Computed values

crystal & space group & functional & bulk modulus [GPa] \\
\hline
EuTaO4 & C2/c & r²SCAN & 149 \\
Tb$_{7}$PtI$_{12}$ & R$\bar{3}$ & r2SCAN+rVV10 & 24 \\